Computed values

At the r2SCAN level, MgTi2NH in R3m shows a ρ of 3.86 g/cm3, an E_coh of 4.58 eV/atom and a D(E_F) of 0.404 per eV per atom.

According to r2SCAN, Cs2Y2W3O13 in Cmcm (no spin) has a calculated minimum direct band gap of 3.34 eV.